KAlVCl6 (space group P-31c) by HSE06 → largest absolute integrated magnetization in any V atomic sphere 2.49 Bohr magnetons